Computed values

PET-OMat-S (machine-learned potential) gives FeGe2SeTe2 in Immm (remark: not the ground state) a formation energy of 0.05 eV per atom.
vdW-DF3-opt1 predicts that TiWPtSi3 in Amm2 (remark: doubtful: it includes the strain energy of another functional's geometry) has a formation energy of -0.32 eV per atom.
PBEsol gives Cs2N3Cl in P4/mbm a formation energy of -0.83 eV per atom.
PBEsol gives Ta2W3Ti2 in R-3m a formation energy of -0.01 eV per atom.
r2SCAN gives Pu2O2Se in P-3m1 a formation energy of -3.12 eV per atom.
HSE06 predicts that MnNi5Al in P4/mmm (remark: not the ground state; doubtful: it relaxed to a cell whose proportions differ from the given one's by over 8%) has a formation energy of -0.08 eV per atom.
r²SCAN+rVV10 predicts that TaNb2WS8 in P-6m2 has a formation energy of -1.18 eV per atom.
SG4 predicts that Au6In2Ge in C2/m (remark: doubtful: it includes the strain energy of another functional's geometry) has a formation energy of -0.08 eV per atom.
PBEsol predicts that Pb3Hg2Te5 in R-3m has a formation energy of -0.21 eV per atom.
r2SCAN gives CsTlLi2Br4 in I-42m a formation energy of -1.62 eV per atom.
LDA predicts that InGa3P3Sb in P3m1 (remark: doubtful: it includes the strain energy of another functional's geometry) has a formation energy of -0.22 eV per atom.
AM05 predicts that Ti3Zr3VBi2 in P-62m (remark: doubtful: it includes the strain energy of another functional's geometry) has a formation energy of -0.22 eV per atom.
SCAN predicts that Fe3PtNi4 in Pmmm (remark: doubtful: it includes the strain energy of another functional's geometry) has a formation energy of -0.17 eV per atom.
SCAN+rVV10 predicts that CdPb3S2SeTe in I4mm (remark: doubtful: it includes the strain energy of another functional's geometry) has a formation energy of -0.51 eV per atom.
MACE-MPA-0 (machine-learned potential) gives Mo8Cr in I4/mmm a formation energy of 0.03 eV per atom.
HSE06 gives GaIn3N3As in P3m1 (remark: doubtful: it includes the strain energy of another functional's geometry) a formation energy of 0.06 eV per atom.